Calculated properties

formula	symmetry	theory	ρ(300 K) [μΩ cm]
TlTiTaSe4	P3m1	DFT-PBEsol	100.6